At the r²SCAN level, orthorhombic Y₁₁Cu₄Al₉ in Cmmm shows a Cu-site Vzz of 3.63 ×10²¹ V/m², an asymmetry parameter of the electric field gradient at Cu of 0.38, a magnitude of the Cu quadrupole coupling constant of 19.3 MHz and a highest zero-field quadrupole resonance frequency of the Cu nuclei of 9.90 MHz.

According to r²SCAN, orthorhombic LaNi₃Cu in Imma has a La-site Vzz of -1.11 ×10²¹ V/m², an asymmetry parameter of the electric field gradient at La of 0.18, a magnitude of the La quadrupole coupling constant of 5.51 MHz, a highest zero-field quadrupole resonance frequency of the La nuclei of 1.18 MHz, a Cu-site Vzz of -6.57 ×10²¹ V/m² and an asymmetry parameter of the electric field gradient at Cu of 0.28.

According to r²SCAN, CaPt4P6 in C2/c has a Ca-site Vzz of -1.58 ×10²¹ V/m², an asymmetry parameter of the electric field gradient at Ca of 0.44, a magnitude of the Ca quadrupole coupling constant of 1.56 MHz and a highest zero-field quadrupole resonance frequency of the Ca nuclei of 0.327 MHz.

According to r2SCAN+rVV10, triclinic C₁₅H₁₆O₄S in P1̄ has a S-site Vzz of 7.79 ×10²¹ V/m², an asymmetry parameter of the electric field gradient at S of 0.12, a magnitude of the S quadrupole coupling constant of 13.1 MHz and a highest zero-field quadrupole resonance frequency of the S nuclei of 6.55 MHz.

According to r²SCAN, La2MnGe3 in Fmmm has a Mn-site Vzz of 4.98 ×10²¹ V/m², an asymmetry parameter of the electric field gradient at Mn of 0.07, a magnitude of the Mn quadrupole coupling constant of 39.7 MHz and a highest zero-field quadrupole resonance frequency of the Mn nuclei of 11.9 MHz.

According to r²SCAN, K3UO2F5 in I41/a has a U-site Vzz of 97.7 ×10²¹ V/m², an asymmetry parameter of the electric field gradient at U of 0.05, an O-site Vzz of 1.42 ×10²¹ V/m², an asymmetry parameter of the electric field gradient at O of 0.51, a magnitude of the O quadrupole coupling constant of 0.881 MHz and a highest zero-field quadrupole resonance frequency of the O nuclei of 0.253 MHz.

At the r2SCAN+rVV10 level, orthorhombic SrTeSe₂ in Pmn2₁ shows a Sr-site Vzz of 2.36 ×10²¹ V/m², an asymmetry parameter of the electric field gradient at Sr of 0.56, a magnitude of the Sr quadrupole coupling constant of 17.4 MHz, a highest zero-field quadrupole resonance frequency of the Sr nuclei of 2.82 MHz, a Te-site Vzz of -98.9 ×10²¹ V/m² and an asymmetry parameter of the electric field gradient at Te of 0.15.

At the r²SCAN level, orthorhombic Ti₆MoIr₅ in Cmmm shows a Mo-site Vzz of 5.89 ×10²¹ V/m², an asymmetry parameter of the electric field gradient at Mo of 0.10, a magnitude of the Mo quadrupole coupling constant of 3.13 MHz and a highest zero-field quadrupole resonance frequency of the Mo nuclei of 0.937 MHz.

At the r2SCAN+rVV10 level, rhombohedral KAg₂InCl₆ in R3 shows a K-site Vzz of 0.67 ×10²¹ V/m², an asymmetry parameter of the electric field gradient at K of 0.00, a magnitude of the K quadrupole coupling constant of 0.982 MHz, a highest zero-field quadrupole resonance frequency of the K nuclei of 0.491 MHz, an In-site Vzz of -0.40 ×10²¹ V/m² and an asymmetry parameter of the electric field gradient at In of 0.00.

According to r²SCAN, trigonal BaScPd₂Ga₂ in P3̄m1 has a Ba-site Vzz of -13.3 ×10²¹ V/m², an asymmetry parameter of the electric field gradient at Ba of 0.00, a magnitude of the Ba quadrupole coupling constant of 76.1 MHz, a highest zero-field quadrupole resonance frequency of the Ba nuclei of 38.0 MHz, a Sc-site Vzz of 1.68 ×10²¹ V/m² and an asymmetry parameter of the electric field gradient at Sc of 0.00.

According to r²SCAN, monoclinic CaPd₂Sn₂ in C2/m has a Ca-site Vzz of -3.06 ×10²¹ V/m², an asymmetry parameter of the electric field gradient at Ca of 0.27, a magnitude of the Ca quadrupole coupling constant of 3.02 MHz, a highest zero-field quadrupole resonance frequency of the Ca nuclei of 0.642 MHz, a Pd-site Vzz of 5.74 ×10²¹ V/m² and an asymmetry parameter of the electric field gradient at Pd of 0.73.

At the r²SCAN level, orthorhombic Y₂CrN₃ in Immm shows an Y-site Vzz of -1.68 ×10²¹ V/m², an asymmetry parameter of the electric field gradient at Y of 0.16, a Cr-site Vzz of 11.4 ×10²¹ V/m², an asymmetry parameter of the electric field gradient at Cr of 0.85, a magnitude of the Cr quadrupole coupling constant of 41.5 MHz and a highest zero-field quadrupole resonance frequency of the Cr nuclei of 23.1 MHz.

According to r²SCAN, monoclinic Zr₂Rh₃Al₉ in C2/c has a Zr-site Vzz of -2.42 ×10²¹ V/m², an asymmetry parameter of the electric field gradient at Zr of 0.29, a magnitude of the Zr quadrupole coupling constant of 10.3 MHz and a highest zero-field quadrupole resonance frequency of the Zr nuclei of 3.04 MHz.

According to r2SCAN+rVV10, monoclinic SbSCl₉ in C2/m has a S-site Vzz of -16.5 ×10²¹ V/m², an asymmetry parameter of the electric field gradient at S of 0.00, a magnitude of the S quadrupole coupling constant of 27.7 MHz and a highest zero-field quadrupole resonance frequency of the S nuclei of 13.8 MHz.

At the r²SCAN level, hexagonal ZrPdIn in P6̄2m shows a Zr-site Vzz of 2.95 ×10²¹ V/m², an asymmetry parameter of the electric field gradient at Zr of 0.00, a magnitude of the Zr quadrupole coupling constant of 12.5 MHz, a highest zero-field quadrupole resonance frequency of the Zr nuclei of 3.76 MHz, an In-site Vzz of 5.58 ×10²¹ V/m² and an asymmetry parameter of the electric field gradient at In of 0.79.

According to r²SCAN, Bi2CdO4 in I41/amd has a Cd-site Vzz of -5.22 ×10²¹ V/m² and an asymmetry parameter of the electric field gradient at Cd of 0.14.